DFT results

Tl2GeAs2S6 (P-3); r²SCAN+rVV10 shifted to the HSE06 gap; real part of the refractive index at 589 nm with the electric field perpendicular to c 3.53; c-axis refractive index at 589 nm 3.04
YCu2F8 (I422); r²SCAN; Cu local moment 0.40 μ_B